Simulation summary

SnSi₃CGe₃ in R3m
functional: MACE-MPA-0 (machine-learned potential)
min. optical phonon freq. at Γ (imag. as negative): 51.57 cm-1

ZrTiO₄ in C2, +3% biaxial strain in (001), no Poisson relaxation
functional: rigid-ion Morse (force field)
remark: doubtful
strain energy: 33.96 meV/atom
direction-averaged in-plane stress σip (positive for tension): 12.88 GPa

cuprite Cu₂O, shear strain of +3% between the [110] and [001] directions
functional: DFT-LDA
min. optical phonon freq. at Γ (imag. as negative): 45.62 cm-1

PdGe₂ in Pnnm
functional: DFT-LDA
atomic volume: 17.0 Å³/atom

Ca₃PbS₄ in P4/mmm, under 6 GPa
functional: r2SCAN meta-GGA
remark: without LO-TO splitting
top zone-centre optical mode: 303 cm-1

IrPtCu₂ in P4mm, constrained to the IrNiCu₂ lattice
functional: r2SCAN meta-GGA
nearest-neighbor distance averaged over all atoms: 2.478 Å
mean Pt-site bond distance (CN = 12): 2.629 Å

PdAuPtSn₂ in P3m1
functional: PET-OMat-S (machine-learned potential)
Voigt–Reuss–Hill shear modulus: 12.81 GPa
VRH-averaged elastic modulus E: 36.97 GPa
elastic modulus C11: 136.1 GPa
elastic modulus C12: 103.5 GPa
elastic modulus C13: 81.50 GPa
elastic modulus C33: 175.9 GPa

NiAs-type MgSe, (0001) plane strained biaxially by +1%
functional: PBEsol on HSE06 bands + SOC
one-third of the trace of the electron mobility tensor at 300 K: 326.7 cm²/Vs
average electron mobility in the strained plane at 300 K: 338.9 cm²/Vs
μe,⊥(300 K) along the strain-plane normal: 302.2 cm²/Vs

InO in I4/mmm, (001) plane strained biaxially by -1%
functional: PET-OMAD-S+D3(BJ) (machine-learned potential)
atomic volume: 17.7 Å³/atom

InGaAl₂N₃As in Cm
functional: r2SCAN meta-GGA
atomic volume: 14.2 Å³/atom

HfZrTaNb₅S₁₂ in P1
functional: HSE06 hybrid DFT
ρ: 5.096 g/cm3
nearest-neighbor distance averaged over all atoms: 2.434 Å
lattice constant a: 7.810 Å
unit-cell edge length b: 7.810 Å
cell length c: 7.815 Å
Zr–neighbour distance averaged over the 6 closest atoms: 2.519 Å

Ca₄As₂ClBr in P2/m
functional: SevenNet-l3i5 (machine-learned potential)
atomic volume: 27.7 Å³/atom